First-principles data

| crystal | system | method | remark | stable charge state at the VBM of amorphous InGaZnO4 [e] | thermodynamically stable charge state for EF at the a-InGaZnO4 CBM [e] |
|---|---|---|---|---|---|
| Ga vacancy with added 2 H near the interface of amorphous SiO2 on amorphous InGaZnO4 (model 2) | 2.4 Å into the amorphous InGaZnO4 from interface 1 | r2SCAN | one site in one model; shallow levels aren't counted; the defect moves or rebonds away from this site; includes a wider rearrangement of the stack | 3 | -1 |